Within r²SCAN+rVV10, a surface Al atom (bonded to 4 O, and to O of the adsorbate; 1.8 Å below the adsorbate-free surface's top heavy atom) beside reacted MeSO3H (split into CH3O3S (on Al) and H (on O)) on amorphous Al2O3 with 7.2 OH per nm² (coverage 0.90 per nm²) (remark: one small patch, and a learned potential made the glass; the surface is metastable, as it has a lower form; other products may be lower) is found to have a shortest Al-O bond distance of 1.81 Å, a max. Al-O bond distance of 1.96 Å and a r(Al_surf–O_ads) of 1.89 Å.